DFT results

Crystal  Space group  System  Theory  Remark  Ionization potential [eV]  lab value
indium scandium oxide InScO3  C2/m  (001)-oriented surface, 13.1 Å film  DFT-PBE  -  6.35  -
(11-20) PbCdSeTe surface  R3m  4.4 Å film  DFT-PBE  -  5.23  -
Bi4S3Te3  C2/m  ultrathin sheet, 2 layers  DFT (LDA)  -  5.36  -
(001) cubic LiI surface  -  5.9 Å film  RPBE  -  5.95  LiI (Fm-3m): ionisation energy 7.3 eV (photoemission threshold)
GeSSe  P3m1  ultrathin sheet, 4 layers  r²SCAN+rVV10  doubtful  6.34  -
lead tin oxide PbSnO2  P4mm  ultrathin sheet, 2 layers  HSE06@PBE  doubtful  3.67  -
(11-20) Li2Ag2Cl3Br surface  R3m  9.5 Å film  HSE06+D3(BJ)  -  7.17  -
hafnium tin oxide HfSnO4  Cmmm  (100)-oriented surface, 6.8 Å film  DFT (LDA)  -  8.00  -